trigonal InAl2P3 (space group P3m1), (11-20)-oriented surface, 4.0 Å film by r2SCAN → E_surf 0.71 J m⁻²
tetragonal NbNiAl2 (space group I-4m2), (100)-oriented surface, 5.7 Å film by PBEsol (remark: doubtful: it includes the strain energy of another functional's geometry) → E_surf 2.10 J m⁻²